Computed values

An ordered monolayer of the thiol C11H24S (R-SH → RS* + ½ H2, R = undecyl) on uncoated RuAl(110) substrate was studied in BEEF-vdW on rev-vdW-DF2 geometries (remark: not checked against measurements; r2SCAN+rVV10's magnetism here may be an artefact; a small difference, which magnifies errors), where its reaction energy per additional molecule as coverage goes from 3.19 to 3.99 nm⁻² (negative if favourable) equals -2.4 eV and its reaction energy per additional molecule as coverage goes from 3.99 to 5.32 nm⁻² (negative if favourable) equals -1.4 eV.
Within rev-vdW-DF2, solid Ga(C8H7F3NO2)3 (C8H7F3NO2 has SMILES Cc1nc(C=C([O-])C(F)(F)F)oc1C) (molecular crystal, space group Pbca, 8 formula units per primitive cell, hypothetical packing copied from the Al analogue) is found to have a density ρ of 1.680 g/cm3, a min(a, b, c) of 16.627 Å, a median(a, b, c) of 17.817 Å and a longest lattice parameter of 18.365 Å.
Within HSE06, K at an interstitial site in triclinic Ge4 S3 Se1 (P-1) (chemically ordered alloy) (remark: the guest may have taken a host atom's site; this charge state isn't settled) is found to have a distance between K and its nearest neighbor S in the +1 charge state of 2.97 Å, a distance between K and its nearest neighbor S in the 0 charge state of 3.00 Å and a distance between K and its nearest neighbor S in the -1 charge state of 3.00 Å.
An Al–Hf defect pair (Al(Y)–Hf(Y)) in bixbyite yttrium oxide (lowest-energy configuration for each charge state) was studied in DD-r²SCAN (remark: not checked against measurements), where its (0/-) defect level above the top of the valence band equals 6.36 eV, its pressure coefficient of the (0/-1) transition level relative to the valence band maximum equals 80 meV/GPa and its pressure derivative of the (0/-1) level depth below the conduction-band minimum equals -51 meV/GPa.
The band of the O-H stretch of hydrogen-bonded OH bonded to Ga and In (one mode per cell) at the reacting site after the step O-H* + HfCl4 → O-HfCl3* + HCl on amorphous InGaZnO4 with 6.9 OH per nm² (1.2 nm² cell) was studied in GGA-PBEsol (remark: one small patch, and a learned potential made the glass; the product may have lower forms), where its average length of the stretching bonds equals 1.010 Å.
A Mn–Si defect pair (Mn(Ga)–Si(Ga)) in gallium nitride (charge state 0, Cs symmetry) was studied in PBEsol at r²SCAN's lattice, where its interatomic distance d_Si–N from the defect Si, averaged over 4 adjacent N atoms equals 1.784 Å.
A Cr substitutional on Al in cubic Al1 As8 Ga7 (F-43m) (chemically ordered alloy) was studied in DD-RSH-CAM (remark: may be too deep; this method missed its lab check on levels), where its emission FWHM at 300 K for electron capture in charge state 0 equals 0.21 eV.
the aqueous cleavage of the Si-O bond of SiF3-OAl(OH)3⁻ (a cluster model of a silicate of Al) by acid hydrolysis with H3O⁺ (1 M etchant, 3 more waters treated explicitly, associative channel) was studied in ωB97M-V/SMD//B3LYP-D4 (remark: this method missed its lab check; includes the metal's uptake of water; the metal may hold too few waters; forms with a further bridge, which can be much lower, were left out), where its G_rel of the product complex (25 °C, reference: infinitely separated reactants) equals 7.1 kJ/mol.
Within LAK on r²SCAN geometries, an In atom (bonded to 5 O at 2.07 to 2.28 Å) in amorphous In-Zn oxide (In:Zn = 1:1) (defect-free, quenched sample 7) (remark: such values missed their lab check, which had only other elements; a learned potential made the glass; the sign means little, as η is near 1) is found to have a nuclear quadrupole interaction constant C_Q(¹¹⁵In) of 159 MHz.
An O atom (neighbours Ga at 1.85 Å (which has 4 O), In at 2.19 Å (6 O), In at 2.24 Å (6 O), In at 2.39 Å (6 O)) in a-In–Ga–Zn–O with cation ratio In:Ga:Zn = 2:1:3 (defect-free, melt-quenched sample 1, broadened by 1 eV, energy scale aligned to the experimental peak of ZnO) was studied in LAK with a full core hole on r²SCAN geometries (remark: not checked against measurements; a learned potential made the glass), where its O K-edge absorption cross section at the 1st of 2 peaks equals 1.20 Mb and its σ_peak (O K-edge, 2nd of 2 peaks) equals 0.84 Mb.
Within transition-state theory on RPBE with r²SCAN+rVV10's prefactor, a single W adatom at a close-packed step of Ir(100) (remark: the same calculation in r2SCAN+rVV10 missed its lab check on barriers; the adatom is metastable, as it's lower once it enters or rearranges the surface) is found to have a terrace diffusion hop rate per path at 25 °C of 3.3e-15 s⁻¹, a terrace diffusion hop rate per path at 100 °C of 8.3e-10 s⁻¹, a terrace diffusion hop rate per path at 250 °C of 0.0012 s⁻¹ and a terrace diffusion hop rate per path at 400 °C of 3.0 s⁻¹.
CH2CH2I adsorbed on Mo(110) with an I precoverage of 5.3 nm⁻² (simulation cell of 1.12 nm² in the surface plane) was studied in optB88-vdW//rev-vdW-DF2 (remark: the same calculation in rev-vdW-DF2 missed its lab check on clean surfaces; the layer rearranges into a higher form than its reference, and a lower one may exist; an adsorbed state may be short-lived), where its change in adsorption energy relative to the clean surface (positive = weaker binding) equals 0.60 eV.
Within PBE0-D3(BJ)//ωB97X-D3(BJ), the reactant complex of the gas-phase abstraction Ru(cymene)(chd) + CH3 → Ru(cyclo[C(C(CH3)2)CHCHC(CH3)CHCH])(chd) + CH4 (doublet; chd: 1,3-cyclohexadiene, cymene: p-cymene) (remark: not checked against measurements) is found to have an enthalpy change from the free reactants at 298 K of -6.3 kJ/mol.
The reaction O-H* + Ge2H6 → O-GeH3* + GeH4 (first ligand exchange; GeH3 = germyl) on hydroxylated α-Al2O3(0001) surface with 15.3 nm⁻² of bridging OH (periodic cell with a 1.37 nm² cross section) was studied in r²SCAN+rVV10, where its ZPE(TS) − ZPE(adsorbed reactants) equals -0.17 eV, its ZPE correction to the TS energy (relative to separated reactants) equals -0.15 eV, its ΔZPE of adsorption prior to reaction equals 0.02 eV and its ΔZPVE from isolated reactants to isolated products equals -0.07 eV.
Within r²SCAN+rVV10, the band of the rock of CH3 bonded to C (mixed with the rock of CH2 bonded to C and O; the 3rd highest in wavenumber of 3 such; 3 modes per cell) at the reacting site after the step O-H* + Hf(OEt)4 → O-Hf(OEt)3* + EtOH on α-cristobalite SiO2(101) with a single-silanol density of 4.9 nm⁻² (lateral cell size 1.6 nm²) (remark: such values missed their lab check in r2SCAN+rVV10; the product may have lower forms) is found to have a min. harmonic freq. in the band of 799 1/cm and a max. harmonic freq. in the band of 812 1/cm.
A surface Al atom (bonded to 6 Al, and to Cl of the adsorbate; 0.3 Å above the adsorbate-free surface's top heavy atom) beside the adsorbed product of the step TaCl5 → TaCl4* + Cl* on bare Al(111) (coverage 0.91 per nm²) was studied in PBEsol ΔSCF on r²SCAN+rVV10 geometries (remark: its lab check passed, but had no case like this; the product may have lower forms), where its BE(Al 2p3/2) relative to the Fermi edge with single-line experimental calibration equals 73.04 eV and its XPS chemical shift of Al 2p3/2 from the substrate component equals 0.40 eV.
a shorted capacitor of wurtzite Al0.67Sc0.33N (0001) between Mo(110) electrodes (8 cation planes thick, ordered alloy with zigzag chains of the rarer cation, bcc Mo strained to fit the film, abrupt single-domain model, with 1 N removed and 1 O added for each outermost cation at its top interface, at the top electrode) was studied in PBEsol on r²SCAN+rVV10 geometries (remark: the same calculation in r2SCAN+rVV10 missed its lab check; includes any change in the interface's bonding), where its electron barrier change ΔΦn upon polarization switching (away from the electrode minus toward it) equals 0.11 eV.
Within r²SCAN, a Mg–H defect pair (Mg(Ti)–H(i)) in rutile titanium dioxide (charge -1, C1 symmetry, atom: the defect's H, with 1 O and 1 Ti as neighbours) (remark: the perfect host has unstable modes in r2SCAN) is found to have an ωE (stiffest axis, all other atoms clamped) of 3451 1/cm, a single-atom vibrational frequency along the axis of intermediate stiffness with all other atoms frozen of 1029 1/cm and a single-atom vibrational frequency in the softest direction with all other atoms frozen of 688 1/cm.
Within GGA-PBEsol, a single Cl adatom on clean Si(100)-p(2×2) with buckled dimers (remark: not checked against measurements) is found to have an E_ads (vs. isolated atom, negative = bound) of -4.136 eV.
Within DD-r²SCAN, Tc on Ge's site in rutile GeO2 (P42/mnm) (in its lowest form at each charge) (remark: the supercell may bias an open shell's anisotropy; not checked against measurements) is found to have a slope of defect formation energy vs. (001) biaxial tensile strain, charge state +1, Fermi level at VBM of -66 meV/% and a ∂E_form/∂ε for [100] uniaxial loading with free lateral relaxation, tensile strain positive, charge +1, Fermi energy at the VBM of -17 meV/%.
Within LAK on r²SCAN geometries, an O atom (bonded to 2 In and 2 Zn; 3.04 Å from the defect) at an O vacancy (charge 0; the missing O was bonded to 4 Zn; nearest metals Zn at 1.6 Å, Zn at 1.8 Å, Zn at 1.8 Å, Zn at 2.2 Å and Zn at 2.7 Å) in In-Zn-O in the amorphous phase (In:Zn at. ratio 1:5) (remark: such values missed their lab check; a learned potential made the glass; it may ionize in a larger cell) is found to have a ¹⁷O quadrupolar coupling constant C_Q of 2.30 MHz.
Within HSE06 ΔSCF on HSE06+D3(BJ) geometries, an O atom (bonded to 4 Hf at 2.13 to 2.35 Å; 2.1 Å from the defect's centre; 6.3 Å into the amorphous HfO2 from the interface) at an O vacancy (charge +2; 4.2 Å into the amorphous HfO2 from the interface) in a stack of amorphous HfO2/monolayer WSe2 stack (remark: atoms' shifts narrowly missed their lab check; one small model of the interface; atoms move off their sites) is found to have an O 1s XPS peak shift toward higher binding energy from the average position inside the amorphous HfO2 before the defect is introduced of 0.55 eV.
Se on O's site in ceria (CeO2) (Fm-3m) was studied in r²SCAN, where its distance between Se and its nearest neighbor O in the +6 charge state equals 1.76 Å, its magnitude of the Se displacement from its lattice site for defect charge +6 equals 2.03 Å, its distance between Se and its nearest neighbor Ce in the 0 charge state equals 2.62 Å and its magnitude of the Se displacement from its lattice site for defect charge 0 equals 0.01 Å.
the CH3NCH–H bond-breaking step CH3NCH2* → CH3NCH* + H* on Al-terminated D023-ZrAl3(110) was studied in harmonic transition-state theory on RPBE//rev-vdW-DF2, where its base-10 logarithm of the forward reaction rate constant in s⁻¹ at 200 °C equals 6.4, its base-10 logarithm of the forward reaction rate constant in s⁻¹ at 300 °C equals 7.6, its base-10 logarithm of the forward reaction rate constant in s⁻¹ at 400 °C equals 8.4, its log10 of the site-normalized backward rate constant in s⁻¹ at unit coverages, 300 °C equals 2.0 and its log10 of the reactive sticking coefficient at 300 °C equals -5.1.